{"formula": "(11-20)-oriented hexagonal Y2O3 surface", "sg": "P-3m1, #164", "case": "3.7 Å thick film", "xc": "WC", "calculated band gap [eV]": 2.91, "experiment": "bulk Y2O3 (Ia-3): band gap = 5.7 eV"}
{"formula": "ZnO", "sg": "P42/mnm", "xc": "WC", "calculated band gap [eV]": 0.69, "experiment": "ZnO (P63mc): band gap = 3.4 eV (0 K)"}
{"formula": "In6As4SbP", "sg": "Cm, #8", "xc": "PW91", "calculated band gap [eV]": 0.00}
{"formula": "TiSiN2O", "sg": "Cc", "xc": "PBE", "calculated band gap [eV]": 2.36}